diamond cubic Si in Fd-3m, vacancy of Si next to interstitial O, charge -1, spin 1/2, about C2v symmetry, nucleus: Si with 4 Si at 2.36 to 2.37 Å, 6.08 Å from the atom with the most spin, mean of 2 alike by r2SCAN on HSE06 geometries (remark: the isotropic part lacks core polarization) → isotropic hyperfine interaction with the ²⁹Si nucleus -14.2 MHz, anisotropic part b of the silicon-29 hyperfine interaction (where A∥ = a + 2b) -1.70 MHz